DFT results

[LAK with a full core hole on r2SCAN geometries] a-InGaZnO₄ (cooling rate 3 K/ps), O atom (neighbours Zn at 1.92 Å (which has 4 O), Zn at 1.95 Å (5 O), In at 2.33 Å (5 O)), quenched sample no. 2, free of defects, convolved with a 1 eV broadening function, energies calibrated on the observed peak of ZnO (remark: not checked against measurements; a learned potential made the glass): O K-edge absorption intensity at the top of peak 1 of 3 (as a cross section) = 0.96 Mb, maximum cross-section σ_max of O K-edge absorption peak 2 of 3 = 0.49 Mb, O K-edge XAS peak height (absolute cross section, 3rd of 3 peaks) = 0.53 Mb
[r2SCAN with half a core hole] amorphous multicomponent oxide with In, Ga and Zn cations in a mole ratio of 2:2:1, O atom (neighbours Ga at 1.83 Å (which has 4 O), In at 2.24 Å (6 O), In at 2.24 Å (6 O)), quenched sample no. 2, free of defects, convolved with a 1 eV broadening function, energies calibrated on the observed peak of ZnO (remark: not checked against measurements; a learned potential made the glass): O K-edge absorption intensity at the top of peak 1 of 4 (as a cross section) = 1.18 Mb, maximum cross-section σ_max of O K-edge absorption peak 2 of 4 = 1.16 Mb, O K-edge XAS peak height (absolute cross section, 3rd of 4 peaks) = 0.97 Mb, maximum cross-section of the 4th of 4 peaks in the O K-edge absorption spectrum = 0.39 Mb
[r2SCAN with half a core hole] amorphous multicomponent oxide with In, Ga and Zn cations in a mole ratio of 1:3:2, O atom (neighbours Ga at 1.89 Å (which has 3 O), Zn at 1.98 Å (4 O), Zn at 2.06 Å (5 O), Zn at 2.08 Å (5 O); 2.72 Å from the defect) at an O vacancy (charge 0; the missing O was bonded to 3 Ga; nearest metals Ga at 1.4 Å, Ga at 1.6 Å, Ga at 3.3 Å, Zn at 3.3 Å and Zn at 3.3 Å), broadening of 1 eV, energy axis shifted so the ZnO peak matches experiment (remark: not checked against measurements; a learned potential made the glass): O K-edge absorption intensity at the top of peak 1 of 3 (as a cross section) = 0.91 Mb, maximum cross-section σ_max of O K-edge absorption peak 2 of 3 = 0.85 Mb, O K-edge XAS peak height (absolute cross section, 3rd of 3 peaks) = 1.23 Mb
[r2SCAN with half a core hole] amorphous In-Ga mixed oxide with a molar In-to-Ga ratio of 3:1, O atom (neighbours Ga at 1.84 Å (which has 4 O), In at 2.10 Å (6 O), In at 2.17 Å (6 O); 2.51 Å from the defect) at an O vacancy (charge 0; the missing O was bonded to 1 In and 2 Ga; nearest metals Ga at 1.5 Å, In at 1.9 Å, Ga at 2.4 Å, Ga at 2.7 Å and Ga at 3.5 Å), broadening of 1 eV, energy axis shifted so the ZnO peak matches experiment (remark: not checked against measurements; a learned potential made the glass): O K-edge absorption intensity at the top of peak 1 of 2 (as a cross section) = 0.83 Mb, maximum cross-section σ_max of O K-edge absorption peak 2 of 2 = 0.97 Mb
[LAK with a full core hole on r2SCAN geometries] amorphous-phase In₂O₃, O atom (of a hydroxyl; neighbours In at 2.23 Å (which has 6 O), In at 2.28 Å (6 O), In at 2.29 Å (6 O); H at 0.986 Å; 0.99 Å from the defect) at interstitial H (charge +1; as a hydroxyl; nearest metals In at 2.9 Å, In at 2.9 Å, In at 2.9 Å, In at 3.1 Å and In at 3.1 Å), broadening of 1 eV, energy axis shifted so the ZnO peak matches experiment (remark: not checked against measurements; a learned potential made the glass): peak photoabsorption cross section in the single-peaked O K-edge spectrum = 1.14 Mb
[r2SCAN with a full core hole] amorphous In-Ga mixed oxide with a molar In-to-Ga ratio of 1:1, O atom (neighbours Ga at 1.90 Å (which has 4 O), Ga at 1.96 Å (4 O), In at 2.27 Å (5 O), In at 2.32 Å (5 O); 2.5 Å from the defect) at an O vacancy (charge +2; the missing O was bonded to 1 In and 2 Ga; nearest metals In at 2.1 Å, Ga at 2.2 Å, Ga at 2.3 Å, Ga at 2.7 Å and Ga at 3.2 Å), broadening of 1 eV, energy axis shifted so the ZnO peak matches experiment (remark: not checked against measurements; a learned potential made the glass; includes a lasting rearrangement of the glass): O K-edge absorption intensity at the top of peak 1 of 2 (as a cross section) = 1.17 Mb, maximum cross-section σ_max of O K-edge absorption peak 2 of 2 = 0.86 Mb
[r2SCAN with half a core hole] amorphous multicomponent oxide with In, Ga and Zn cations in a mole ratio of 1:3:6, O atom (neighbours Ga at 1.91 Å (which has 4 O), Zn at 1.93 Å (4 O), Zn at 2.01 Å (4 O), Zn at 2.11 Å (4 O)), quenched sample no. 4, free of defects, convolved with a 1 eV broadening function, energies calibrated on the observed peak of ZnO (remark: not checked against measurements; a learned potential made the glass): O K-edge absorption intensity at the top of peak 1 of 2 (as a cross section) = 1.20 Mb, maximum cross-section σ_max of O K-edge absorption peak 2 of 2 = 1.11 Mb
[r2SCAN with a full core hole] amorphous In-Ga-Zn oxide (In:Ga:Zn = 1:1:4), O atom (neighbours Ga at 1.83 Å (which has 4 O), Zn at 2.00 Å (4 O), Ga at 2.07 Å (5 O), Zn at 2.07 Å (5 O)), defect-free, quenched sample 2, rearranged to a lower form, 1 eV broadening, energy scale calibrated to ZnO's measured peak (remark: not checked against measurements; a learned potential made the glass): O K-edge absorption intensity at the top of peak 1 of 2 (as a cross section) = 1.24 Mb, maximum cross-section σ_max of O K-edge absorption peak 2 of 2 = 0.77 Mb